Simulation summary

Formula, Case, Theory, Remark, Elastic constant C11 [GPa], Elastic constant C22 [GPa], Elastic constant C33 [GPa], Elastic constant C23 [GPa], Elastic constant C13 [GPa], Elastic constant C12 [GPa]
polar Pca2₁ HfO2 with cation-site fractions of 3.12% Lu and 3.12% Nb, "no applied stress, random alloy modelled by one Hf30LuNbO64 SQS, single-domain, axis convention: 1 the longest axis, 3 parallel to P on the fluorite-referenced branch", r2SCAN+rVV10, not checked against measurements, 402, 414, 401, 133, 117, 155